Simulation summary

Formula & Symmetry & Case & Method & Result \\
\hline
cubic Cs$_{3}$FO$_{4}$S & #215 & Se$_{\mathrm{F}}$, substitution level 1/4 & r²SCAN & net spin moment of the cell 1 μB \\
DyIr2Si2 (dysprosium iridium silicide) & I4/mmm, #139 & - & PET-OMat-S (machine-learned potential) & volume 16.6 Å³ per atom \\
monoclinic Hf-Pt-Al-Ni compound Hf$_{2}$Pt$_{8}$AlNi$_{5}$ & #12 & near configuration & r²SCAN & shortest distance between the two Al atoms 2.939 Å \\
tetragonal rubidium gold carbide (RbAuC$_{2}$) & #123 & Sr$_{\mathrm{Rb}}$, substitution level 1/8 & r²SCAN & lattice constant a 4.401 Å; lattice constant c 5.180 Å; mean distance from the doped site to its 8 nearest neighbours 2.911 Å; change in volume per atom -4.272 % \\